formula & space group & case & theory & shortest distance from Bi to another atom [Å] \\
\hline
alpha-BiI & C2/m & started as C2/m (form 2) & PBE+D3(BJ) & 3.038 \\